one Pb atom on free-standing monolayer 1H-MoS2 with two neighbouring S vacancies in the upper face, where it lands from above, in a periodic sheet of 79 atoms by r²SCAN+rVV10 => ε_HOMO relative to E_vac on the atom's side -5.43 eV, LUMO level, with the atom-side vacuum level as zero -4.92 eV
4H-SiC (P63mc), interstitial B, 4H polytype, charge +3, no free-carrier scattering, 1e20 defects/cm³, averaged over directions by PBEsol (partly with r²SCAN force constants) + T-matrix and Boltzmann transport (remark: the same calculation in r2SCAN missed its lab check on dopants that give free carriers; the defect's scattering is probably a little low; from a small supercell, whose images affect the defect strongly) => κ_ph at 300 K for a 20 nm phonon-boundary scattering length 24.5 W/m-K, κ_ph at 300 K for a 100 nm phonon-boundary scattering length 58.5 W/m-K, κ_ph at 300 K for a 1000 nm phonon-boundary scattering length 145 W/m-K
CH2NH2* on Al/Ni-terminated NiAl(110) by rev-vdW-DF2 => Bader charge on the adsorbate (net) -0.43 e, ΔΦ_ads at an area of 0.94 nm² per adsorbate -0.89 eV, highest harmonic vibrational frequency of the adsorbate 3367 cm^-1
MgO (Fm-3m, No. 225), Mg primary knock-on atom (PKA), primary knock-on atom with 6 bonds to O, given 97.2 eV of kinetic energy along [-0.1 0.11 -1], 8° from head-on with a bonded neighbor, aimed 0.3 Å wide of the O atom 2.1 Å ahead, one 184-atom simulation at 0 K by r²SCAN molecular dynamics => recoil atom kinetic energy after 34.62 fs 2.08 eV, recoil atom kinetic energy after 51.58 fs 1.92 eV, recoil atom kinetic energy after 77.66 fs 2.60 eV, recoil atom kinetic energy after 114.4 fs 0.39 eV, recoil atom kinetic energy after 170.72 fs 0.07 eV, recoil atom kinetic energy after 258.21 fs 0.05 eV
a-In2O3, O atom (bonded to 3 In at 2.07 to 2.12 Å), non-defective cell, melt-quench realization 1 by HSE06 on r²SCAN geometries (remark: such values missed their lab check; a learned potential made the glass) => ¹⁷O quadrupole coupling C_Q (eQV_zz/h) 5.90 MHz
Al0.67Sc0.33N in the flat-layer P6_3/mmc-type hexagonal structure (planarity imposed), 8.33% of cation sites occupied by B, in-plane lattice fixed to that of wurtzite (0001) at -3% biaxial strain, one Al28Sc16B4N48 special quasirandom structure by r²SCAN+rVV10 => Q_Bader(Al), mean 2.50 e, Q_Bader(Sc), mean 1.86 e, Q_Bader(B), mean 2.27 e, Q_Bader(N), mean -2.27 e
metal-ferroelectric-metal stack of (111)-oriented Pca2_1 ZrO2 and Al(111) electrodes at zero bias, t_FE = 6 cation layers, Al (fcc) strained to the FE, abrupt interfaces, single domain, P referenced to Fm-3m fluorite by r²SCAN+rVV10 (remark: this method missed its lab check; includes any change in the interface's bonding) => switching-induced shift of the electron injection barrier (P away from minus toward the electrode) -0.11 eV, thick-film-scaled change in the interfacial barrier E_C − E_F on ferroelectric switching (P away from minus toward the electrode) -0.10 eV, eff. screening length -0.015 angstrom
low-density amorphous structure of InGaZnO4 at 5.24 grams per cubic centimetre, O atom (bonded to 2 In and 1 Ga at 1.82 to 2.14 Å), non-defective cell, melt-quench realization 4 by r²SCAN with semicore states (remark: such values missed their lab check; a learned potential made the glass) => ¹⁷O quadrupole coupling C_Q (eQV_zz/h) 4.92 MHz
aqueous cleavage of the Si-O bond of Si(OSiH3)(OH)2-OSiH3 (a cluster model of SiO2) by water (helped by NH4⁺), with 3 extra explicit water molecules and 1 M etchant, via an associative route by ωB97M-V/SMD//B3LYP-D4 (remark: this method missed its lab check) => Gibbs free energy barrier at 25 °C (largest rise from the reactants or any preceding minimum) 92.7 kJ mol⁻¹, log10 of the Eyring rate constant per bond (s⁻¹) at 25 °C and 1 M etchant -3.4, log_10 of the per-bond second-order Eyring rate constant (M⁻¹ s⁻¹) at 25 °C in the dilute limit -3.4
CCCHCHCHO/Cu(111) by rev-vdW-DF2 => minimum bond length from adsorbed-species carbon to surface copper 1.97 angstrom, minimum bond length from adsorbed-species oxygen to surface copper 2.00 angstrom, length of the longest C-C bond within the adsorbed species 1.41 angstrom, largest C-H bond length inside the adsorbate 1.11 angstrom, C-O bond length of the adsorbed species 1.27 angstrom
shorted PbTiO3-based FeCAP (P4mm phase, (001) orientation) with Pd(001) electrodes, 16 cation planes thick, ending in TiO2 below and PbO above, fcc Pd strained to fit the film, abrupt single-domain model, at the bottom electrode by PBEsol on r²SCAN+rVV10 geometries (remark: the same calculation in r2SCAN+rVV10 missed its lab check; carriers spilled into the film in r2SCAN+rVV10, so barriers and fields reflect a pinned band edge, not the interface; includes any change in the interface's bonding) => switching-induced shift of the electron injection barrier (P away from minus toward the electrode) 1.05 eV
gaseous GaF3(PMe3)⁺, doublet, in loosely held pieces, cation of: trifluoro(trimethylphosphine)gallium by ωB97X-D3(BJ) => shortest Ga–F interatomic distance 1.707 angstrom, Ga–P interatomic distance 3.613 angstrom
structural model 2 of SiO2 on (001)-oriented Si, Si atom (bonded to 4 Si at 2.39 to 2.56 Å; 1.4 Å from the defect's centre; 1.0 Å into the Si from the interface) at an O vacancy (charge 0; 0.2 Å into the amorphous SiO2 from the interface) in a stack by HSE06 (remark: one small model of the interface) => IAO partial charge on Si in the ground state -0.07 e
gas-phase reaction SiCl3(CH2CH2CH3) + Si(NH2)4 → Si(NH2)3(NHSiCl2(CH2CH2CH3)) + HCl, second reactant: a molecular model of an amino group; surface modeled: silicon nitride by transition-state theory with Eckart tunneling on ωB97M-V//ωB97X-D3(BJ) (remark: not checked against measurements) => log10 k at 100 °C (high-pressure limit, k in cm³ molecule⁻¹ s⁻¹) -19.5, log10 k at 200 °C (high-pressure limit, k in cm³ molecule⁻¹ s⁻¹) -18.7, log10 k at 300 °C (high-pressure limit, k in cm³ molecule⁻¹ s⁻¹) -18.2, log10 k at 400 °C (high-pressure limit, k in cm³ molecule⁻¹ s⁻¹) -17.9
hydroxylated monoclinic ZrO2(-111), with 4.5 bridging OH per nm², reaction O-[C4H12NSi]* + Hf(NMe2)4 → O-Hf(NMe2)3* + [C4H12NSi]NMe2* (Hf(NMe2)4 = tetrakis(dimethylamido)hafnium) at a full inhibitor layer of bis(dimethylamino)dimethylsilane (bound by SiMe2(NMe2)2 + H* → SiC4H12N* + C2H7N; 2.3 per nm²), 1.33 nm² cell by rev-vdW-DF2//r²SCAN+rVV10 (remark: not checked against measurements; from a constrained structure, not a true saddle; the reference layer relaxed to a lower form) => ΔE_TS (vs. separated reactants) 3.59 eV, surface reaction barrier starting from the adsorbed state 4.07 eV
α-cristobalite SiO2(101) with 4.9 single Si-OH groups per nm², etch step (*O)2(*S)SiF + HF(g) + HF(g) → (*O)(*S)SiF2 + *OH + HF(g) (HF breaking the Si-O back bond, with a second HF as the proton's relay; S in place of one of the site's O neighbours), periodic surface cell, 1.63 nm² in area by rev-vdW-DF2//r²SCAN+rVV10 (remark: r2SCAN+rVV10 missed its lab check on barriers; a higher saddle may lie on the way) => E(TS) − E(adsorbed state) 1.65 eV, apparent activation barrier relative to the separated reactants 0.41 eV, reverse activation energy from the adsorbed products 0.81 eV